Computed values

[GGA-PBE] Zr2O3S (Pmm2): volume = 16.9 Å³/atom
[AM05] BeZnS2 (R3m), under biaxial strain of +2% in the (0001) plane: hole mass (harmonic mean over directions) = 0.484 m_e, energy relative to the unstrained cell = 7.100 meV/atom, mean in-plane stress, positive in tension = 3.175 GPa
[MACE-MPA-0 (machine-learned potential)] SrIn2As2 (P63/mmc), -1.2% uniaxial strain along [11-20]: lowest optical phonon at the zone centre (negative if imaginary) = 30.73 cm⁻¹
[GGA-PBEsol] ordered Sc0.5Al0.5N (Cm): formation energy = -1.61 eV/atom
[GGA-PBEsol] BiGaS3 (P21/m), on the lattice of BiInS3: mean distance to the nearest neighbour = 2.383 Å, mean distance from the Ga site to its 6 nearest neighbours = 2.636 Å
[GGA-PBE] La2ZnSiO6 (P4/mmm): hole mass (harmonic mean over directions) = 0.689 m_e
[GGA-PBEsol] TiCoGe2 (Pmn21): volume = 13.9 Å³/atom
[WC] Co8Si3Ge (Pm), -3% uniaxial strain along [010]: magnetic moment = 0.11 μB/atom
[GGA-PBEsol] Ru2Ni (P-3m1): density of states within about 0.2 eV of the Fermi level = 1.390 states/eV per atom, mean Fermi velocity = 3.688 10⁵ m/s
[r²SCAN] VHfCN (P4/mmm), with the lattice vectors of TiHfCN: density of states within about 0.2 eV of the Fermi level = 0.422 states/eV per atom, mean Fermi velocity = 4.031 10⁵ m/s, spin polarisation near the Fermi level = 65.18 %
[RPBE] NbSiC2 (P63mc) (remark: doubtful: it includes the strain energy of another functional's geometry): formation energy = 0.10 eV/atom
[r²SCAN+rVV10] Y3BiO4Se2 (Amm2): electron effective mass = 0.91 m_e